GGA-PBEsol gives the (001) TaNiB surface (Cmcm) (film 4.6 angstroms in thickness) a surface energy of 3.46 J/m2.
vdW-DF3-opt1 gives the (10-10) surface of Au2Cu (P-62m) (19.5 Å film) (remark: doubtful: it includes the strain energy of another functional's geometry) a surface energy of 1.32 J/m2.
DFT-LDA gives the (010) surface of BaMgAuGa2 (Imm2) (11.4 Å film) (remark: doubtful: it includes the strain energy of another functional's geometry) a surface energy of 0.91 J/m2.
GGA-PBEsol predicts that the (010) surface of Ti3MoIr2 (Cmmm) (13.1 Å film) has a surface energy of 2.49 J/m2.
GGA-PBEsol predicts that the (001) surface of NbRh (P2/m) (4.5 Å film) has a surface energy of 2.32 J/m2.
HSE predicts that the (11-20) CaLaPd4Ga2 surface (P-6m2) (film 6.5 angstroms in thickness) (remark: doubtful: it includes the strain energy of another functional's geometry) has a surface energy of 1.05 J/m2.
r²SCAN gives the (010) surface of Mo3Ag (Cmmm) (4.3 Å film) a surface energy of 2.06 J/m2.
r²SCAN+D4+SOC gives the (010) GaAlAsSb surface (Pmm2) (film 14.6 angstroms in thickness) (remark: doubtful: it includes the strain energy of another functional's geometry) a surface energy of 0.76 J/m2.
mBEEF predicts that the (110) ordered W0.5Mo0.5Al surface (P4mm) (film 4.6 angstroms in thickness) (remark: doubtful: it includes the strain energy of another functional's geometry) has a surface energy of 1.85 J/m2.
r²SCAN gives the (001) surface of TlZnCl3 (C2/m) (14.6 Å film) a surface energy of 0.08 J/m2.
HSE gives the (001) Ti4Nb2Mo surface (P-1) (film 18.1 angstroms in thickness) (remark: doubtful: it includes the strain energy of another functional's geometry) a surface energy of 2.30 J/m2.
MACE-MPA-0 (machine-learned potential) predicts that the (10-10) GdCuIn surface (P-62m) (film 19.2 angstroms in thickness) has a surface energy of 1.14 J/m2.